{"compound": "bare (110) face of tungsten", "system": "reaction [C2H5O]* + Ru(EtCp)2 → EtCp* + [C2H5O]Ru(EtCp) (Ru(EtCp)2 = bis(ethylcyclopentadienyl)ruthenium) at a full inhibitor layer of ethanol (bound by EtOH → C2H5O* + ½ H2; 6.7 per nm²), less one molecule per cell,, A = 1.48 nm², P = 10 Pa", "method": "transition-state theory on r2SCAN+rVV10", "remark": "not checked against measurements; an inhibitor lifts off the surface, over an unknown barrier; from a constrained structure, not a true saddle; includes a rearrangement of the surface; the reference layer relaxed to a lower form; the top may be a constrained point on the way into the layer; with estimated vibrations", "log10 of the frequency factor for reaction of the adsorbed molecule in s⁻¹ at 250 °C": 12.6, "log10 of the forward rate constant from the adsorbed state (s⁻¹) at 250 °C": -15.2}
{"compound": "amorphous Si3N4 with 4.3 NH2 and 4.3 NH per nm²", "system": "reaction N-H* + MoCl5 → N-MoCl4* + HCl at a full inhibitor layer of 1,2-ethanedithiol (bound by ethanedithiol + NH2* → C2H5S2* + NH3; 3.4 per nm²), 1.16 nm² cell, gas at 10 Pa", "method": "transition-state theory on r2SCAN+rVV10", "remark": "not checked against measurements; its edge-sharing tetrahedra may be unusually reactive; one patch of a glass that a learned potential made; the reference layer relaxed to a lower form; the slab has a lower form; with estimated vibrations", "log10 of the frequency factor for reaction of the adsorbed molecule in s⁻¹ at 400 °C": 11.8, "log10 of the forward rate constant from the adsorbed state (s⁻¹) at 400 °C": -5.7}
{"compound": "clean (100) surface of TiN", "system": "reaction Ru(dmbd)(CO)3 → Ru(CO)3* + dmbd* (Ru(dmbd)(CO)3 = tricarbonyl(2,3-dimethylbutadiene)ruthenium) at a full inhibitor layer of acetic acid (bound by AcOH → C2H3O2* + ½ H2; 5.6 per nm²), A = 1.78 nm², P = 10 Pa", "method": "transition-state theory on r2SCAN+rVV10", "remark": "not checked against measurements; from a constrained structure, not a true saddle; its electronic state is in doubt; with estimated vibrations", "log10 of the frequency factor for reaction of the adsorbed molecule in s⁻¹ at 250 °C": 11.1, "log10 of the forward rate constant from the adsorbed state (s⁻¹) at 250 °C": -29.6}
{"compound": "bare Cu(111)", "system": "reaction Ru(EtCp)2 → Ru(EtCp)* + EtCp* (Ru(EtCp)2 = bis(ethylcyclopentadienyl)ruthenium) at a full inhibitor layer of butanethiol (bound by BuSH → C4H9S* + ½ H2; 6.1 per nm²), 1.48 nm² cell, gas at 10 Pa", "method": "transition-state theory on r2SCAN+rVV10", "remark": "not checked against measurements; a surface atom is drawn up, over an unknown barrier; from a constrained structure, not a true saddle; its electronic state is in doubt; with estimated vibrations", "log10 of the frequency factor for reaction of the adsorbed molecule in s⁻¹ at 250 °C": 13.9, "log10 of the forward rate constant from the adsorbed state (s⁻¹) at 250 °C": -32.7}
{"compound": "methylated amorphous SiO2 with 2.8 Si-CH3/nm² and 1.4 OH/nm² (model of SiOCH)", "system": "reaction PhPO3H2 → C6H6O3P* + H* (by O-H scission, opening one of the surface's Si-O bonds; PhPO3H2 = phenylphosphonic acid), A = 1.45 nm², P = 10 Pa", "method": "transition-state theory on r2SCAN+rVV10", "remark": "this method missed its lab check on sticking probabilities; a lower path may exist; one patch of a glass that a learned potential made; the slab may have a lower form; with estimated vibrations", "log10 of the frequency factor for reaction of the adsorbed molecule in s⁻¹ at 250 °C": 12.8, "log10 of the forward rate constant from the adsorbed state (s⁻¹) at 250 °C": -3.8}
{"compound": "bare Ru(0001)", "system": "reaction Hf(NMe2)4 → Hf(NMe2)3* + NMe2* (Hf(NMe2)4 = tetrakis(dimethylamido)hafnium) at a full inhibitor layer of butanoic acid (bound by nPrCOOH → C4H7O2* + ½ H2; 6.3 per nm²), less one molecule per cell,, 1.57 nm² cell, gas at 10 Pa", "method": "transition-state theory on r2SCAN+rVV10", "remark": "not checked against measurements; from a constrained structure, not a true saddle; with estimated vibrations", "log10 of the frequency factor for reaction of the adsorbed molecule in s⁻¹ at 250 °C": 8.6, "log10 of the forward rate constant from the adsorbed state (s⁻¹) at 250 °C": -33.3}
{"compound": "Si(100)-(2×1), with one H on each dimer atom", "system": "reaction AcOH → C2H4O2* (in which the surface's Si-Si bond parts; AcOH = acetic acid), 1.18 nm² cell, gas at 10 Pa", "method": "transition-state theory on r2SCAN+rVV10", "remark": "this method missed its lab check on sticking probabilities; with estimated vibrations", "log10 of the frequency factor for reaction of the adsorbed molecule in s⁻¹ at 250 °C": 11.8, "log10 of the forward rate constant from the adsorbed state (s⁻¹) at 250 °C": -3.0}
{"compound": "a-Ta2O5 with a surface OH coverage of 4.7 per nm²", "system": "reaction O-[C5H13O2Si]* + Ru(EtCp)2 → O-Ru(EtCp)* + [C5H13O2Si]EtCp (Ru(EtCp)2 = bis(ethylcyclopentadienyl)ruthenium) at a full inhibitor layer of trimethoxy(propyl)silane (bound by Si(nPr)(OMe)3 + H* → SiC5H13O2* + CH4O; 1.6 per nm²), A = 1.27 nm², P = 10 Pa", "method": "transition-state theory on r2SCAN+rVV10", "remark": "not checked against measurements; a higher saddle may lie on the way; from a constrained structure, not a true saddle; one patch of a glass that a learned potential made; the products lie above the transition state; the slab has a lower form; with estimated vibrations", "log10 of the frequency factor for reaction of the adsorbed molecule in s⁻¹ at 250 °C": 12.9, "log10 of the forward rate constant from the adsorbed state (s⁻¹) at 250 °C": -29.5}
{"compound": "bare (110) face of molybdenum", "system": "reaction [C6H17N2Si]* + Mo(cht)(CO)3 → [C6H17N2Si]Mo(cht)(CO)2* + CO (Mo(cht)(CO)3 = tricarbonyl(cycloheptatriene)molybdenum) at a full inhibitor layer of bis(dimethylamino)dimethylsilane (bound by SiMe2(NMe2)2 → SiC6H17N2* + ½ H2; 2.0 per nm²), A = 1.54 nm², P = 10 Pa", "method": "transition-state theory on r2SCAN+rVV10", "remark": "not checked against measurements; an unconfirmed saddle; with estimated vibrations", "log10 of the frequency factor for reaction of the adsorbed molecule in s⁻¹ at 250 °C": 10.3, "log10 of the forward rate constant from the adsorbed state (s⁻¹) at 250 °C": -6.2}
{"compound": "amorphous HfO2 with 6.7 OH per nm²", "system": "reaction C3H9Si* + H2O → C3H10OSi + H* at a full inhibitor layer of (dimethylamino)trimethylsilane (bound by SiMe3(NMe2) + H* → SiC3H9* + C2H7N; 2.5 per nm²), 1.19 nm² cell, gas at 10 Pa", "method": "transition-state theory on r2SCAN+rVV10", "remark": "this method missed its lab check on layers' densities and losses; a higher saddle may lie on the way; one patch of a glass that a learned potential made; with estimated vibrations", "log10 of the frequency factor for reaction of the adsorbed molecule in s⁻¹ at 250 °C": 12.4, "log10 of the forward rate constant from the adsorbed state (s⁻¹) at 250 °C": -4.1}
{"compound": "a-Al2O3 with a surface OH coverage of 7.2 per nm²", "system": "reaction O-[C4H12NSi]* + MoCl5 → O-MoCl4* + [C4H12NSi]Cl at a full inhibitor layer of bis(dimethylamino)dimethylsilane (bound by SiMe2(NMe2)2 + H* → SiC4H12N* + C2H7N; 1.8 per nm²), less one molecule per cell,, A = 1.11 nm², P = 10 Pa", "method": "transition-state theory on r2SCAN+rVV10", "remark": "not checked against measurements; an unconfirmed saddle; one patch of a glass that a learned potential made; other bonds change too; the slab has a lower form; with estimated vibrations", "log10 of the frequency factor for reaction of the adsorbed molecule in s⁻¹ at 400 °C": 13.2, "log10 of the forward rate constant from the adsorbed state (s⁻¹) at 400 °C": 6.2}
{"compound": "Cu2O(100) with 5.6 bridging OH per 100 Å² (model for the native oxide on copper)", "system": "reaction [C4H9O3P]H* + HfCl4 → [C4H9O3P]HfCl3* + HCl at a full inhibitor layer of butylphosphonic acid (bound by BuPO3H2 + OH* → PC4H10O3* + H2O; 5.6 per nm²), less one molecule per cell,, A = 1.43 nm², P = 10 Pa", "method": "transition-state theory on r2SCAN+rVV10", "remark": "not checked against measurements; from a constrained structure, not a true saddle; the reference layer relaxed to a lower form; with estimated vibrations", "log10 of the frequency factor for reaction of the adsorbed molecule in s⁻¹ at 250 °C": 12.5, "log10 of the forward rate constant from the adsorbed state (s⁻¹) at 250 °C": -0.5}
{"compound": "a-MoO3 surface (4.1 OH nm⁻²) representing the native oxide of molybdenum", "system": "reaction [C2H5O]* + Hf(NMe2)4 → NMe2* + [C2H5O]Hf(NMe2)3 (Hf(NMe2)4 = tetrakis(dimethylamido)hafnium) at a full inhibitor layer of ethanol (bound by EtOH + OH* → C2H5O* + H2O; 3.4 per nm²), less one molecule per cell,, A = 1.46 nm², P = 10 Pa", "method": "transition-state theory on r2SCAN+rVV10", "remark": "not checked against measurements; a higher saddle may lie on the way; a structure isn't fully relaxed; from a constrained structure, not a true saddle; one patch of a glass that a learned potential made; with estimated vibrations", "log10 of the frequency factor for reaction of the adsorbed molecule in s⁻¹ at 250 °C": 13.1, "log10 of the forward rate constant from the adsorbed state (s⁻¹) at 250 °C": 7.7}